Calculations on a Si dangling bond (backed by two Ge and one Si) with Sb in place of the Si near the interface of HfO2/SiO2 on Si0.75Ge0.25(001) strained to Si (0.6 Å inside Si₀.₇₅Ge₀.₂₅ from its lower (001) interface with SiO₂ (interface 4)) with HSE06 hybrid DFT (remark: one site in one model; shallow levels aren't counted) yield a stable charge state across the Si₀.₇₅Ge₀.₂₅ band gap of 0.00 e.
Calculations on a Si dangling bond (backed by two O and one Si) with added OH near the interface of SiO2 on Si0.75Ge0.25(110) strained to Si (within non-crystalline SiO₂, 1.4 Å from interface no. 1) with HSE06 hybrid DFT (remark: one site in one model; shallow levels aren't counted; a lower structure may be missing) yield a stable charge state across the Si₀.₇₅Ge₀.₂₅ band gap of 0.00 e.